{"formula": "Be2W2C3", "sg": "P6_3/mmc, No. 194", "xc": "r2SCAN", "heat of formation [eV atom⁻¹]": -0.21}
{"formula": "Ga3LaO6", "sg": "Pnma, No. 62", "xc": "r2SCAN", "heat of formation [eV atom⁻¹]": -2.46}
{"formula": "ScNi3Ca4Na2O12", "sg": "C2, No. 5", "xc": "r2SCAN", "heat of formation [eV atom⁻¹]": -2.25}
{"formula": "BiPbCs", "sg": "Pnma, No. 62", "xc": "r2SCAN", "heat of formation [eV atom⁻¹]": -0.38}
{"formula": "Ge3Se7", "sg": "R-3m, No. 166", "xc": "r2SCAN+rVV10", "heat of formation [eV atom⁻¹]": -0.06}
{"formula": "HgCuPu", "sg": "Imma, No. 74", "xc": "r2SCAN", "heat of formation [eV atom⁻¹]": -0.19}
{"formula": "Be4Cr2WB4", "sg": "I4/mmm, No. 139", "xc": "r2SCAN", "heat of formation [eV atom⁻¹]": -0.20}
{"formula": "AlNiBaSi2", "sg": "P3m1, No. 156", "xc": "r2SCAN", "heat of formation [eV atom⁻¹]": -0.37}
{"formula": "RhCo2Mn", "sg": "F-43m, No. 216", "xc": "r2SCAN", "heat of formation [eV atom⁻¹]": -0.09}
{"formula": "BiTiLa", "sg": "P4/nmm, No. 129", "xc": "r2SCAN", "heat of formation [eV atom⁻¹]": -0.62}
{"formula": "Sc2Ge", "sg": "P4/nmm, No. 129", "xc": "r2SCAN", "heat of formation [eV atom⁻¹]": -0.76}
{"formula": "CoBaN", "sg": "Cmcm, No. 63", "xc": "PBEsol", "heat of formation [eV atom⁻¹]": -0.46}
{"formula": "In2SbSe5", "sg": "C2/m, No. 12", "xc": "r2SCAN+rVV10", "heat of formation [eV atom⁻¹]": -0.51}
{"formula": "MnFe2GaN4", "sg": "I-42m", "xc": "r2SCAN", "heat of formation [eV atom⁻¹]": -0.28}
{"formula": "Mg8Fe2O11", "sg": "C222", "xc": "r2SCAN", "heat of formation [eV atom⁻¹]": -2.63}
{"formula": "FeAsTe", "sg": "P2_1/c, No. 14", "xc": "r2SCAN", "heat of formation [eV atom⁻¹]": -0.12}